Calculated properties

At the HSE06 (partly with r2SCAN force constants) + T-matrix and Boltzmann transport level, Y_Sn in rutile SnO₂ (P4₂/mnm) (direction-averaged, defect charge -1, carrier-phonon scattering not included) (remark: the same calculation in r2SCAN missed its lab check on dopants that give free carriers; the defect's scattering is probably a little low) shows a lattice thermal conductivity at room temperature for a defect concentration of 1 × 10¹⁷ cm⁻³ of 47.7 W/m·K, a lattice thermal conductivity (LTC) with 1 × 10^18 defects/cm^3 at room temperature of 47.6 W/m·K, a lattice thermal conductivity at room temperature for a defect concentration of 1 × 10¹⁹ cm⁻³ of 46.8 W/m·K, a κph (T = 300 K, N_def = 1 × 10²⁰ cm⁻³) of 41.1 W/m·K and a lattice thermal conductivity (LTC) with 1 × 10^21 defects/cm^3 at room temperature of 25.0 W/m·K.

At the r2SCAN-D4//ωB97X-D3(BJ) level, the gas-phase electron-impact dissociative ionization e + SiOClBr → SiClBr⁺ + O + 2e (remark: not checked against measurements) shows a reaction threshold energy from thermochemistry at 0 K of 14.77 eV.